Compound & Case & Functional & Remark & Result \\
\hline
tetragonal (P42/nmc) Hf0.25Zr0.75O2 with uncompensated vacancies on 1.56% of the O sites & stress-free, one quasi-random Zr24Hf8O63 cell & r2SCAN meta-GGA & the same calculation in r2SCAN+rVV10 missed its lab check & mean static permittivity (at fixed strain) 64.3; lowest principal static permittivity (at fixed strain) 18.0; middle principal static permittivity (at fixed strain) 85.2; highest principal static permittivity (at fixed strain) 89.7 \\
polar Pca2₁ ZrO2 containing La on 6.25% of cation sites together with compensating O-site vacancies on 1.56% of O sites & stress-free, one quasi-random Zr30La2O63 cell & HSE06 hybrid DFT & - & mean static permittivity (at fixed strain) 26.2; static permittivity along the long axis a (at fixed strain) 22.2; static permittivity along b (at fixed strain) 27.4; static permittivity along the polar axis c (at fixed strain) 28.9 \\
ZrO2 (polar orthorhombic, No. 29) doped with La and Nb on 6.25% and 6.25% of the cation sites respectively & (001) film at 0% biaxial strain, one quasi-random Zr28La2Nb2O64 cell & DFT (PBEsol) & not checked against measurements & mean static permittivity (at fixed strain) 29.3; static permittivity normal to the film (at fixed strain) 31.2; mean optical permittivity 5.60; static permittivity along the long axis a (at fixed strain) 24.4; static permittivity along b (at fixed strain) 32.2; static permittivity along the polar axis c (at fixed strain) 31.2 \\
polar orthorhombic (Pca21) ZrO2 with Ga on 6.25% of the cation sites and compensating vacancies on 1.56% of the O sites & (001) film at 0% biaxial strain, one quasi-random Zr30Ga2O63 cell & r2SCAN+rVV10 & not checked against measurements & mean static permittivity (at fixed strain) 28.2; static permittivity normal to the film (at fixed strain) 35.5; mean optical permittivity 4.98; static permittivity along the long axis a (at fixed strain) 21.2; static permittivity along b (at fixed strain) 27.7; static permittivity along the polar axis c (at fixed strain) 35.5 \\
perovskite SrTiO3:La,Sc (4 La_Sr + 4 Sc_Ti per 8 f.u.) & one quasi-random cell, stress-free, space group P1, pseudocubic axes a ≤ b ≤ c, single domain at 0 K and fixed strain & DFT (PBEsol) & the same calculation in r2SCAN+rVV10 missed its lab check; the cell is polar, so this may be a frozen ferroelectric's response; omits the quantum motion that keeps real SrTiO3 non-polar & mean static permittivity 50.0; static permittivity along a 48.9; static permittivity along b 53.5; static permittivity along c 47.6 \\
(Y, Ta)-codoped t-Hf0.5Zr0.5O2 (P42/nmc) with dopants on 6.25% and 6.25% of cation sites, respectively & stress-free, one quasi-random Hf14Zr14Y2Ta2O64 cell & HSE06 hybrid DFT & the same calculation in r2SCAN+rVV10 missed its lab check; the tetragonal cell is distorted, and is tetragonal only on average; linear only in small fields & mean static permittivity (at fixed strain) 43.7; lowest principal static permittivity (at fixed strain) 19.5; middle principal static permittivity (at fixed strain) 52.9; highest principal static permittivity (at fixed strain) 58.9 \\
yttrium-doped Hf0.5Zr0.5O2, monoclinic P21/c polymorph, 12.5% cation-site substitution, 3.12% of O sites vacant as compensation & clamped to the polar phase's (001) plane at 0% biaxial strain, in its own lowest orientation, one quasi-random Hf14Zr14Y4O62 cell & DFT-LDA & not checked against measurements & mean static permittivity (at fixed strain) 17.9; static permittivity normal to the film (at fixed strain, with its long axis along the film's normal and its twofold axis in the film's plane) 15.6; mean optical permittivity 4.99; lowest principal static permittivity (at fixed strain) 15.4; middle principal static permittivity (at fixed strain) 18.6; highest principal static permittivity (at fixed strain) 19.6 \\
ZrO2 (polar orthorhombic, No. 29) doped with Gd on 12.5% of cation sites and F on 6.25% of anion sites & stress-free, one quasi-random Zr28Gd4O60F4 cell & DFT (PBEsol) & - & mean static permittivity (at fixed strain) 25.6; static permittivity along the long axis a (at fixed strain) 22.1; static permittivity along b (at fixed strain) 27.2; static permittivity along the polar axis c (at fixed strain) 27.4 \\